Computed values

Formula  System  Theory  Remark  E_barrier for adlayer penetration, from the gas phase [eV]
MoF6 adsorbed on Mo(321) with a precoverage of 7.2 CO nm⁻²  supercell area of 1.11 nm²  optB88-vdW//rev-vdW-DF2  a rough estimate, and no saddle; the path's top lies elsewhere  0.09